DFT results

Task: estimate the PBEsol result for Ba₂H₃Br (space group P3̄m1, #164) (in the Ba₂H₃I lattice).
Answer: calculated minimum direct energy gap 2.317 eV

Task: estimate the PBEsol0 result for BaGa₂S₂Se₂ (space group Cccm, #66).
Answer: calculated minimum direct energy gap 3.973 eV

Task: estimate the DD-r2SCANH result for MgHgSeTe (space group R3m).
Answer: calculated minimum direct energy gap 1.282 eV

Task: estimate the B1WC result for Mg₃ZnSTe₃ (space group R3m, #160) (in the Cd₃ZnSTe₃ lattice).
Answer: calculated minimum direct energy gap 2.144 eV

Task: estimate the r2SCAN+D3(BJ) result for BeCdSe₂ (space group P4̄m2, #115) (biaxially strained by +1% in the (001) plane, cell otherwise fixed).
Answer: calculated minimum direct energy gap 2.030 eV

Q: What does LDA give for TiHf₂S₄Se₂ (space group P3̄m1, #164) (remark: doubtful: the gap is so narrow that the bands may be crossed or inverted)?
A: The calculated minimum direct energy gap is 0.124 eV.

Q: What does LDA give for Al3As2Sb (space group P3m1)?
A: The calculated minimum direct energy gap is 0.756 eV.

Task: estimate the CAM-B3LYP result for beta-Ge₃N₄ (space group P6₃/m, #176) (under +2.4% shear between [11̄00] and [112̄0]).
Answer: calculated minimum direct energy gap 6.955 eV